Compound; Space group; System; Theory; Remark; Result
near-interfacial O_i defect in an a-HfO2/a-In3GaZn2O8 stack; -; on the a-In3GaZn2O8 side, 5.4 Å from interface 2, bonds: 2 O at charge +2, 2 In and 1 Zn at charge -2, Fermi level at the valence band maximum of a-In3GaZn2O8, chemical potential from O2 molecules; DFT-HSE06; "one site in one model; includes a wider rearrangement of the stack; the defect moves or rebonds away from this site; not converged with the cell's size; its depth differs with its charge; not checked against measurements"; "E_form(q = -1) 2.81 eV; E_form(q = -2) 3.74 eV"
cation-codoped polar orthorhombic Hf0.5Zr0.5O2 containing Sc (6.25% of cation sites) and P (6.25% of cation sites); -; zero stress, single Hf14Zr14Sc2P2O64 SQS, single domain, axis 1 ∥ long axis, axis 3 ∥ P (fluorite reference); DFT-HSE06; "not checked against measurements; linear only in small strains; functionals disagree widely"; film piezoelectric modulus d33,f under substrate clamping, along c 0.51 pm/V
dissociation of adsorbed HCOOH into COOH* and H* on Ru(10-15) bearing 2.2 trimethylenemethane per nm²; -; 1.35 nm² cell, tmm: trimethylenemethane; rev-vdW-DF2; "this method missed its lab check on clean surfaces' barriers; the layer has a lower arrangement that the search missed; the barrier may be too high, as the path starts above the reactants' lowest state; counts from the reactant's rearranged layer; the top may be too high, as its layer is in a higher form than the reactant's; the search may have missed a lower arrangement of the layer; any barrier to entering the layer is left out"; energy of the activated complex relative to the reactant in the gas phase -0.71 eV
atomic I on Cp-precovered Rh(111) (1.9 Cp/nm²); -; lateral cell area: 1.57 nm²; r²SCAN+rVV10//rev-vdW-DF2; "the same calculation in rev-vdW-DF2 missed its lab check on clean surfaces; the slab's lower magnetic state isn't used"; adsorption energy ΔE_ads (exothermic negative) -3.55 eV
amorphous 2:2:1 indium-gallium-zinc oxide; -; O atom (neighbours Ga at 1.91 Å (which has 4 O), Zn at 2.02 Å (4 O), Zn at 2.05 Å (4 O), In at 2.15 Å (5 O)), quenched sample no. 8, free of defects, convolved with a 1 eV broadening function, energies calibrated on the observed peak of ZnO; r²SCAN with a full core hole; "such values missed their lab check; a learned potential made the glass"; "onset energy of the oxygen K-edge NEXAFS spectrum at the 0.25 Mb level 532.33 eV; absorption-weighted mean photon energy ⟨E⟩ at the O K edge from 528 to 548 eV 538.57 eV; E_peak (O K-edge XAS, peak 1 of 4) 534.0 eV; photon energy of O K-edge absorption peak 2 of 4 538.2 eV; oxygen K-edge NEXAFS peak position (3rd peak out of 4) 541.0 eV; location of the 4th of 4 maxima in the O K-edge absorption cross-section 545.4 eV"
Ge(001)-(2×1)-Cl surface; -; "reaction PH3(g) + Cl* → PH2* + HCl(g) (exchange with a surface group; the two bonds swap partners) at a surface Sn atom next to Ge, lateral cell area of 2.56 nm²"; transition-state theory on ωB97M-V//r²SCAN+rVV10 with a CCSD(T) cluster correction; not checked against measurements; "log10 of the reaction rate per free site in s⁻¹ from the gas at 1 Torr and 300 °C -3.3; log10 of the reaction rate per free site in s⁻¹ from the gas at 1 Torr and 400 °C -2.5; log10 of the reaction rate per free site in s⁻¹ from the gas at 1 Torr and 500 °C -1.9"
reaction Al(CH3)2Cl* → Al(CH3)2* + Cl* on Al-terminated γ-TiAl(110) precovered with 17.5 Al per nm²; -; lateral cell area: 1.37 nm²; harmonic transition-state theory on rev-vdW-DF2; "this method missed its lab check on clean surfaces' barriers; an adsorbed state may be short-lived; may be too fast, as any rise to the separated fragments isn't counted"; "log10(kf/s⁻¹) at 200 °C 10.4; log10(kf/s⁻¹) at 300 °C 10.9; log10(kf/s⁻¹) at 400 °C 11.4"
cubic Ag; Fm-3m, no. 225; vacancy-mediated migration of lithium, substituting for Ag, as a complex with a vacant Ag site; optB86b-vdW on r²SCAN geometries; not checked against measurements; "Em (3D) 0.61 eV; highest saddle-point energy for solute jumps, relative to the most stable solute–vacancy pair 0.31 eV; Eb(solute–vacancy), with Eb > 0 for attraction 0.00 eV"
otherwise hydrogen-covered Al0.5Ga0.5N(0001) surface; -; reaction CH3* + H* → CH4(g) (recombinative desorption) at two neighbouring top atoms (Ga-CH3 and Ga-H), 3/4-monolayer H on the top-layer atoms, 1.02 nm² in-plane cell; r²SCAN+rVV10; "this method missed its lab check on barriers; one random arrangement of the alloy"; "barrier height ΔE‡ 2.41 eV; reverse barrier from the adsorbed products 0.39 eV"
bixbyite In2O3; -; molybdenum incorporated on the indium sublattice (Mo_{In}), charge +1, spin 1, on the In site with 6 O at a mean 2.19 Å, about C2 symmetry, nucleus: In with 6 O at 2.12 to 2.30 Å, 3.39 Å from the atom with the most spin, mean of 2 alike; PBEsol on HSE06 geometries; -; "e²Qq/h of ¹¹⁵In -85.2 MHz; atomic spin population (Voronoi partitioning) 0.007 electrons"
V2AlC; P63/mmc; interstitial Os; DFT-r2SCAN; not checked against measurements; heat of solution of Os from bulk osmium 3.38 eV
hydroxylated monoclinic HfO2(-111), with 2.3 terminal OH and 2.3 bridging OH per nm²; -; "F atom (in C5HF6O2; bonded to C; one of 6 alike) of reacted hexafluoroacetylacetone (enol) (split into C5HF6O2 (on Hf) and H (on O)), coverage 0.76 per nm²"; PBEsol ΔSCF on r²SCAN+rVV10 geometries; "not checked against measurements; other products may be lower"; F 1s binding energy shift with respect to F bonded to C in Hhfac vapor, average of 6 like atoms -1.03 eV
SiMe3(OMe) adsorbed on Si(111), with one H on each top Si atom; -; coverage 0.87 × 10¹⁴ cm⁻², molecular state; r²SCAN+rVV10; -; "net Bader charge of the adsorbate -0.02 e; adsorption-induced vacuum level shift -0.26 eV"
amorphous indium gallium oxide with an atomic In:Ga ratio of 1:1; -; "O atom (neighbours Ga at 1.83 Å (which has 4 O), Ga at 1.92 Å (4 O), Ga at 1.96 Å (3 O); 3.3 Å from the defect) at an O vacancy (charge 0; the missing O was bonded to 3 In and 1 Ga; nearest metals Ga at 1.6 Å, In at 2.1 Å, In at 2.6 Å, In at 2.6 Å and Ga at 3.6 Å), broadening of 1 eV, energy axis shifted so the ZnO peak matches experiment"; LAK with a full core hole on r²SCAN geometries; "such values missed their lab check; a learned potential made the glass"; "onset energy of the oxygen K-edge NEXAFS spectrum at the 0.25 Mb level 532.64 eV; absorption-weighted mean photon energy ⟨E⟩ at the O K edge from 528 to 548 eV 538.53 eV; E_peak (O K-edge XAS, peak 1 of 2) 534.4 eV; photon energy of O K-edge absorption peak 2 of 2 537.2 eV"
Si substituting for Hf in a stack of amorphous HfO2 sandwiched between TiN(001) electrodes; -; 8.6×10¹³ cm⁻², site in the amorphous HfO2 3.1 Å from the electrode's outer plane at interface 1, bonded to 1 N and 5 O; DFT-r2SCAN; "one site in one model; the defect moves or rebonds away from this site"; "Bader charge transfer from defect to electrode, in electrons gained by the electrode -0.08; Si–O bond length, the shortest bond of the Si atom 1.630 angstrom; qB(Si), the net Bader charge 3.32 e"
the reaction Co(PF3)4* → Co(PF3)3* + PF3* on Co(0001); -; -; RPBE//rev-vdW-DF2; -; activation barrier relative to the adsorbed reactant 0.78 eV
bromine-passivated Ge(100)-2×1 surface with one bromine atom on each dimer atom; -; "etch step (*Ge)GeBr3 + HBr(g) → *GeH + GeBr4(g) (HBr breaking the last Ge-Ge back bond; once the site has reacted with 2 HBr), 1.28 nm² slab model"; HSE06-D3(BJ)//r²SCAN+rVV10 with a ωB97M-V cluster correction; "r2SCAN+rVV10 missed its lab check on barriers; a barrierless path may exist; a higher saddle may lie on the way; includes the strain of a crowded layer; may include the relief of strain in an etched pit; the saddle covers only a later part of the step; the saddle covers only part of the step"; reverse barrier from the adsorbed products 2.26 eV
aqueous oxidation of the Si-Si bond of SiH2-SiH2 in the ring SiH2(SiH2)4 (a cluster model of amorphous silicon) by H2O2; -; stepwise oxidation mechanism, 3 additional explicit waters, etchant concentration 1 mol/L; ωB97M-V/SMD//B3LYP-D4; this method missed its lab check; "ΔG‡ component at 25 °C from the electronic energy in vacuum 62.9 kJ/mol; continuum solvation component of the Gibbs free energy barrier at 25 °C 16.2 kJ/mol; vibrational zero-point term in the activation Gibbs energy at T = 25 °C -1.4 kJ/mol; thermal enthalpy contribution to ΔG‡ at 25 °C -1.2 kJ/mol; ΔG‡ − ΔH‡ at 25 °C (entropic term, −TΔS‡) 55.2 kJ/mol"
Mo; Im-3m; ordered alloy with Ti on 1 of 16 Mo sites, neutral Mo15Ti cell of symmetry Pm-3m; DFT-r2SCAN; -; mean lattice parameter ⟨a⟩ (host-cell basis) 3.151 angstrom
amorphous gallium zinc oxide with an atomic Ga:Zn ratio of 1:5; -; "Zn atom (neighbours O at 2.00, 2.08 and 2.19 Å; H at 1.69 Å; nearest metal Zn at 2.71 Å; 1.69 Å from the defect) at an O vacancy with one H 2.8 Å away (charge -1; as H on metal; the missing O was bonded to 1 Ga and 2 Zn; the metals nearest to the vacant site are Zn at 1.5 Å, Ga at 1.6 Å, Zn at 1.9 Å, Zn at 3.2 Å and Zn at 3.5 Å)"; HSE06 ΔSCF on r²SCAN geometries; "not checked against measurements; a learned potential made the glass; metals trap two of the electrons, and in HSE06 such forms are almost never as stable as charge +1; without the cell's charged background, about 0.2 eV higher per unit of positive charge"; Zn 2p core-level shift (CLS) from the mean Zn binding energy in the pristine film 0.12 eV
amorphous Ga-Zn oxide (Ga:Zn = 1:2); -; "Ga atom (bonded to 4 O; 3.64 Å from the defect) at interstitial H (charge +1; as a hydroxyl; nearest metals Zn at 2.5 Å, Ga at 2.5 Å, Zn at 2.6 Å, Zn at 2.9 Å and Zn at 3.1 Å)"; HSE06 on r²SCAN geometries; "such values missed their lab check; a learned potential made the glass"; ⁷¹Ga quadrupolar coupling constant C_Q -9.8 MHz
MgF2(110); -; reaction Mg(OCH3)* + F* + CH3OH(g) → Mg(OCH3)2* + HF(g) at a top Mg atom (originally bonded to 5 F), A = 1.58 nm² per surface cell; rev-vdW-DF2//r²SCAN+rVV10; "not checked against measurements; a state may be metastable"; reaction energy ΔE for taking up the ligand 0.68 eV
the reaction Al(CH3)2Cl* → Al(CH3)Cl* + CH3* on Al/Ni-terminated NiAl(110) precovered with 3.7 (Cp) per nm²; -; 1.64 nm² cell; rev-vdW-DF2; this method missed its lab check on clean surfaces' barriers; "activation barrier relative to the adsorbed reactant 0.99 eV; energy of the activated complex relative to the reactant in the gas phase 0.27 eV"
Gd,F-codoped polar orthorhombic HfO2 (Pca2₁) with Gd on 12.5% of cation sites and F on 6.25% of anion sites; -; stress-free, one Hf28Gd4O60F4 SQS, homogeneous ferroelectric reversal, oxygen shifting across the cation planes via the Pbcm phase; r²SCAN+rVV10; not checked against measurements; "energy barrier for polarization reversal 150.3 meV per formula unit; total energy change on polarization reversal with the dopant configuration frozen 12.7 meV per formula unit; switched charge density along c divided by two (Ps) 63.3 μC/cm2"
tetragonal TiTaN2; I41/amd, no. 141; vacancy-mediated migration of manganese, ordered compound, not a random alloy, X_N–V_N pair (X = migrating atom); DFT-r2SCAN; -; "Bader charge on Mn at the saddle point -0.70 e; μ(Mn) at the transition state 0 Bohr magnetons; defect relaxation volume in the saddle-point configuration 12.8 Å3; shortest Mn-N interatomic distance at the saddle point 1.88 angstrom; shortest Mn-Ti interatomic distance at the saddle point 2.15 angstrom; shortest Mn-Ta interatomic distance at the saddle point 2.31 angstrom"
added Mg atom in a-La2Si2O7; -; q = +2, mean over supercells; DFT-r2SCAN; "not checked against measurements; a learned potential made the glass; a lower path may be missing; the glass settles at the lowest site, which raises the barrier"; barrier to diffuse 10 Å from its lowest-energy site 2.86 eV
bare TiN(100); -; "surface Ti atom (bonded to 5 N, and to N of the adsorbate; level with the adsorbate-free surface's top heavy atom; one of 3 alike) beside the adsorbed product of the step W(NtBu)2(NMe2)2 → W(NtBu)2(NMe2)* + NMe2*, coverage 0.86 per nm²"; PBEsol ΔSCF on r²SCAN+rVV10 geometries; "its lab check passed, but had no case like this; the product may have lower forms"; Ti 2p3/2 binding energy shift relative to the substrate peak 0.17 eV
initially clean Al(110) surface with O at a coverage of 1.1 × 10¹⁴ cm⁻²; -; recoil ejection of AlO from the surface, AlO incl. shared ligands, outward surface-normal recoil of 6.105 eV (one trajectory), 6 Al-Al and 2 O-Al surface bonds, Al 0.43 Å below the top atom, 0.90 nm² cell, 0 K, fragment: kicked atoms plus attached ligands, detached ones removed; r²SCAN molecular dynamics; -; "rise of the departing fragment at 103.42 fs 3.51 angstrom; rise of the departing fragment at 127.47 fs 4.01 angstrom; rise of the departing fragment at 186.27 fs 4.51 angstrom"
the reaction 5 Ti(N(CH3)2)2Cl2(g) + 22 SiHCl3(g) → Ti5Si3(s) + 19 SiCl4(g) + 10 CH3NCH2(g) + 16 H2(g); -; -; optB88-vdW//rev-vdW-DF2; this method missed its lab check, putting depositions too far uphill; "reaction energy (electronic) 18.53 eV; Gibbs free energy change at 200 °C for gaseous reactants and products each at 1 bar 7.31 eV; Gibbs free energy change at 300 °C for gaseous reactants and products each at 1 bar 5.43 eV; Gibbs free energy change at 400 °C for gaseous reactants and products each at 1 bar 3.54 eV"
a-Al2O3 on a-InGaZnO4; -; "Al atom (bonded to 5 O at 1.72 to 1.95 Å; 2.5 Å from the defect's centre; 3.3 Å into the amorphous Al2O3 from the interface) at an O vacancy with added S (charge +4; 5.3 Å into the amorphous Al2O3 from the interface) in a stack"; HSE06 ΔSCF; "atoms' shifts narrowly missed their lab check; one small model of the interface; includes a wider rearrangement of the stack; atoms move off their sites; the frozen core made Al's shifts 12% off in test molecules"; ΔEB(Al 2p) relative to the same atom in the defect-free system 2.02 eV
reaction IrCl* → Ir* + Cl* on Al/Ir-terminated IrAl(110) precovered with 3.9 I per nm²; -; lateral cell area: 1.02 nm²; rev-vdW-DF2; this method puts whole depositions too far uphill; reaction energy for separately adsorbed reactants and products 0.26 eV
amorphous indium zinc oxide with an atomic In:Zn ratio of 5:1; -; "O atom (bonded to 3 In and 1 Zn; 3.34 Å from the defect) at interstitial H (charge -1; as a hydroxyl; nearest metals Zn at 2.5 Å, In at 2.6 Å, In at 2.6 Å, In at 2.7 Å and In at 3.1 Å)"; DFT-r2SCAN; "such values missed their lab check; a learned potential made the glass; it may ionize in a larger cell; metals trap two of the electrons, and in HSE06 such forms are almost never as stable as charge +1; includes a lasting rearrangement of the glass"; "¹⁷O NMR quadrupolar coupling parameter C_Q -2.14 MHz; η (EFG) 0.62"